First-principles data

compound  space group  system  functional  remark  surface energy per unit area [J/m2]
HfIrGe  Pnma, No. 62  (112) facet  DFT-r2SCAN  -  1.72
Zr4Ni2N  Fd-3m, No. 227  (110) facet, ISPIN = 1  DFT-r2SCAN  -  2.15
PbZrO4  I4_1/a, No. 88  (112) facet  r2SCAN+rVV10  -  1.30
PrAsTe  Pnma, No. 62  (111) facet  DFT-r2SCAN  -  0.69
Y2Cu7  R-3m  (10-11) surface  DFT-r2SCAN  -  1.42
Ti3Ni4Si4  Immm  (121) surface, no spin  DFT-r2SCAN  -  1.97
Ba2InRuO6  P-3m1, No. 164  (01-12) facet  DFT-r2SCAN  -  1.12
Ta18AgGe11  C2  (001) surface  DFT-r2SCAN  -  1.86
Gd3Pd2Tl3  P-62m  (11-20) surface  DFT-r2SCAN  -  1.03
Fe12Rh  R-3  (10-10) surface  DFT-r2SCAN  -  2.56
TiWAl6  P4/mmm  (110) surface  DFT-r2SCAN  -  1.80
HgCd3Pb2  R-3m, No. 166  (01-15) facet  DFT-r2SCAN  perhaps lowered by a distortion  0.32
ZrNbGa  I4/mmm  (001) surface  DFT-r2SCAN  -  1.62
half-Heusler yttrium platinum bismuth  -  (110) facet  r2SCAN+rVV10  -  1.31
Ti3Pd5  P4/mmm, No. 123  (001) facet  DFT-PBEsol  -  2.09
HfIrCu  Cmcm  (201) surface  DFT-r2SCAN  -  2.28
Sm2Pd5Cu5  Cmmm, No. 65  (110) facet  DFT-r2SCAN  -  1.48
ThCr2Si2-type SrPd2Sb2  -  (116) facet  DFT-r2SCAN  -  0.63
CoNiGa2  P4/mmm, No. 123  (102) facet  DFT-r2SCAN  -  1.43
Zr4PtGa  I422  (321) surface  DFT-r2SCAN  -  1.87
YCu3S3  R-3, No. 148  (10-11) facet  DFT-r2SCAN  -  0.58
Pt3Bi2S2  I213  (111) surface  DFT-r2SCAN  -  0.68
A15 Nb3Al  Pm-3n  (211) surface  r2SCAN+rVV10  -  2.37
Pb4ZnTiNb2O12  Pm, No. 6  (100) facet  DFT-r2SCAN  -  0.83